{"formula": "oxygen vacancy (V_O) close to the interface between amorphous Al₂O₃ and amorphous InGaZnO₄", "case": "6.4 Å into the a-InGaZnO₄ from interface 1", "xc": "HSE", "remark": "one site in one model; shallow levels aren't counted; the defect moves or rebonds away from this site; a lower structure may be missing", "stable charge state q for any EF in the a-InGaZnO₄ gap [e]": 2}